Calculated properties

Task: estimate the TASK result for a vacant Ge site near the interface between a SiO2 layer and the underlying Si0.75Ge0.25(001) held at the in-plane lattice constant of Si (2.1 Å into the Si0.75Ge0.25 from interface 1, at a site bonded to 1 Ge + 3 Si) (remark: one site in one model; the defect moves or rebonds away from this site; includes a wider rearrangement of the stack; its rebonding leaves an atom further out short of a bond; the same calculation in HSE06 missed its lab check).
Answer: Fermi level position above the Si0.75Ge0.25 VBM where the stable charge state changes between 0 and -1 0.15 eV